- RuCo (Cm), under uniaxial strain of -3% in the [001] direction: DFT (PBEsol) density of states within about 0.2 eV of the Fermi level 1.278 states/eV per atom, spin polarisation near the Fermi level 0.85 %, largest spin moment on one atom 0.566 μB, energy relative to the unstrained cell 17.45 meV/atom, uniaxial stress, positive in tension -16.07 GPa
- Mg3Zn2O5 (R-3m): PBE0+D4 calculated smallest direct gap 4.980 eV